Calculated properties

| Formula | Space group | Theory | Result |
|---|---|---|---|
| TiCoRhCu | Pmmm | r2SCAN | electrons per atom (filled shells, Ti 3d) 2.9; band centre from the Fermi level (filled shells, Ti 3d) -2.78 eV; electrons per atom (filled shells, Co 3d) 7.8; band centre from the Fermi level (filled shells, Co 3d) -2.26 eV; electrons per atom (filled shells, Rh 4d) 8.4; band centre from the Fermi level (filled shells, Rh 4d) -3.29 eV |
| CaLa3In12 | P4/mmm | r2SCAN | electrons per atom (filled shells, La 5d) 2.5; band centre from the Fermi level (filled shells, La 5d) -2.09 eV; electrons per atom (filled shells, La 4f) 0.1; band centre from the Fermi level (filled shells, La 4f) -1.17 eV; electrons per atom (filled shells, In 5s) 1.2; band centre from the Fermi level (filled shells, In 5s) -5.13 eV |
| Co3Si | Fm-3m | r2SCAN | electrons per atom (filled shells, Co 3d) 7.9; band centre from the Fermi level (filled shells, Co 3d) -2.74 eV; electrons per atom (filled shells, Si 3p) 3.2; band centre from the Fermi level (filled shells, Si 3p) -5.08 eV |
| Nd<sub>4</sub>MnOSe<sub>6</sub> | P6<sub>3</sub>mc, No. 186 | r2SCAN | electrons per atom (filled shells, Nd 5d) 1.6; band centre from the valence band top (filled shells, Nd 5d) -2.79 eV; electrons per atom (filled shells, Mn 3d) 5.3; band centre from the valence band top (filled shells, Mn 3d) -2.92 eV; electrons per atom (filled shells, O 2p) 4.8; band centre from the valence band top (filled shells, O 2p) -3.93 eV |
| PdPt<sub>12</sub>Sn<sub>3</sub> | P4/mmm, No. 123 | r2SCAN | electrons per atom (filled shells, Sn 5p) 2.5; band centre from the Fermi level (filled shells, Sn 5p) -5.35 eV |
| SrRu<sub>2</sub>P<sub>2</sub> | I4/mmm, No. 139 | r2SCAN | electrons per atom (filled shells, Ru 4d) 7.6; band centre from the Fermi level (filled shells, Ru 4d) -2.99 eV; electrons per atom (filled shells, P 3p) 3.6; band centre from the Fermi level (filled shells, P 3p) -4.52 eV |
| NaPbBi | Cmc2<sub>1</sub>, No. 36 | r2SCAN+rVV10 | electrons per atom (filled shells, Pb 6s) 1.8; band centre from the Fermi level (filled shells, Pb 6s) -8.40 eV; electrons per atom (filled shells, Pb 6p) 2.4; band centre from the Fermi level (filled shells, Pb 6p) -2.51 eV; electrons per atom (filled shells, Bi 6s) 1.8; band centre from the Fermi level (filled shells, Bi 6s) -10.83 eV |
| ZrNi<sub>5</sub>Al<sub>4</sub> | P4/mmm, No. 123 | r2SCAN | electrons per atom (filled shells, Zr 4d) 3.2; band centre from the Fermi level (filled shells, Zr 4d) -2.27 eV; electrons per atom (filled shells, Ni 3d) 8.9; band centre from the Fermi level (filled shells, Ni 3d) -2.36 eV; electrons per atom (filled shells, Al 3p) 2.4; band centre from the Fermi level (filled shells, Al 3p) -4.46 eV |
| La<sub>5</sub>Cu<sub>6</sub>O<sub>4</sub>S<sub>7</sub> | Imma, No. 74 | r2SCAN | electrons per atom (filled shells, O 2p) 4.7; band centre from the Fermi level (filled shells, O 2p) -3.49 eV; electrons per atom (filled shells, S 3p) 4.8; band centre from the Fermi level (filled shells, S 3p) -3.59 eV |
| KBaBiPoO<sub>6</sub> | P2<sub>1</sub>/m, No. 11 | r2SCAN | electrons per atom (filled shells, K 3p) 6.0; band centre from the Fermi level (filled shells, K 3p) -12.94 eV; electrons per atom (filled shells, Ba 5p) 5.9; band centre from the Fermi level (filled shells, Ba 5p) -11.49 eV; electrons per atom (filled shells, Bi 6s) 1.6; band centre from the Fermi level (filled shells, Bi 6s) -8.17 eV |
| Ba<sub>2</sub>CuSnS<sub>5</sub> | Cmc2<sub>1</sub>, No. 36 | r2SCAN+rVV10 | electrons per atom (filled shells, Sn 5p) 2.0; electrons per atom (filled shells, S 3p) 5.0; band centre from the Fermi level (filled shells, S 3p) -2.23 eV |
| HfRh<sub>3</sub>Al<sub>2</sub> | P4/mmm, No. 123 | r2SCAN | electrons per atom (filled shells, Hf 5d) 2.8; band centre from the Fermi level (filled shells, Hf 5d) -2.81 eV; electrons per atom (filled shells, Rh 4d) 8.4; band centre from the Fermi level (filled shells, Rh 4d) -3.05 eV; electrons per atom (filled shells, Al 3p) 2.1; band centre from the Fermi level (filled shells, Al 3p) -4.20 eV |
| Ru<sub>2</sub>ZnSn | Fm-3m, No. 225 | r2SCAN | electrons per atom (filled shells, Ru 4d) 7.7; band centre from the Fermi level (filled shells, Ru 4d) -1.87 eV; electrons per atom (filled shells, Zn 3d) 10; band centre from the Fermi level (filled shells, Zn 3d) -7.02 eV; electrons per atom (filled shells, Sn 5s) 1.3; band centre from the Fermi level (filled shells, Sn 5s) -8.38 eV |
| YInTe2 | P2/m | r2SCAN+rVV10 | electrons per atom (filled shells, Y 4d) 1.8; electrons per atom (filled shells, In 5s) 1.8; band centre from the valence band top (filled shells, In 5s) -3.78 eV; electrons per atom (filled shells, In 5p) 1.2; electrons per atom (filled shells, Te 5s) 1.7; band centre from the valence band top (filled shells, Te 5s) -11.01 eV |
| Ni9Ge2Sb | P4/mmm | r2SCAN | electrons per atom (filled shells, Ni 3d) 8.9; band centre from the Fermi level (filled shells, Ni 3d) -2.11 eV; electrons per atom (filled shells, Ge 4s) 1.5; band centre from the Fermi level (filled shells, Ge 4s) -9.97 eV; electrons per atom (filled shells, Ge 4p) 3.0; band centre from the Fermi level (filled shells, Ge 4p) -5.05 eV |
| NaLaSeS | R3m, No. 160 | r2SCAN+rVV10 | electrons per atom (filled shells, La 5d) 1.8; electrons per atom (filled shells, La 4f) 0.2; band centre from the valence band top (filled shells, La 4f) -0.71 eV; electrons per atom (filled shells, Se 4p) 4.9; band centre from the valence band top (filled shells, Se 4p) -0.96 eV; electrons per atom (filled shells, S 3p) 4.9 |